Crystal  Space group  Functional  Longitudinal speed of sound [km/s]  Transverse speed of sound [km/s]  Debye temperature [K]  measured
zinc-blende SZn  F-43m, #216  SCAN  5.62  2.96  363  longitudinal speed of sound = 5.38 km/s (sphalerite, isotropic polycrystal average), transverse speed of sound = 2.56 km/s (sphalerite, mean value for mineral), Debye temperature = 310 K (sphalerite)